Calculated properties

TiGaB (P-6m2), +1% biaxial strain in the (0001) plane
functional: GGA-PBEsol
perpendicular strain ε⊥ along the (0001) normal: -0.645 %

Cd6Se2TeS3 (P1)
functional: DD-r2SCANH
calculated lowest direct bandgap: 1.868 eV

ordered W0.5Mo0.5Se2 (R3m, rhombohedral), lattice parameters set to WMoS4 values
functional: rVV10
remark: without LO-TO splitting
highest phonon wavenumber at q = 0 (without LO–TO splitting): 351 cm⁻¹

AlAgO2 (P6_3/mmc, hexagonal)
functional: PET-OMat-S (machine-learned potential)
κl,avg (300 K): 35.29 W/mK
κ_lat ⊥ c at 300 K: 37.21 W/mK
κL along the c axis at 300 K: 31.46 W/mK
κl,avg (300 K, no isotope scattering): 35.78 W/mK